Calculated properties

Q: What does r²SCAN+rVV10 give for dicobalt hexacarbonyl tert-butylacetylene adsorbed on α-quartz SiO2(0001) with 9.7 geminal silanols per nm² (coverage 0.70 per nm², intact)?
A: The shortest nonbonded distance from adsorbate H to surface Si is 3.05 Å.

Task: estimate the r²SCAN+rVV10 result for Hf(NEtMe)4 adsorbed on Si(110), with one H on each top Si atom (coverage 0.60 per nm², intact).
Answer: shortest nonbonded distance from adsorbate H to surface Si 2.93 Å and largest change in Hf-N bond length on adsorption 0.023 Å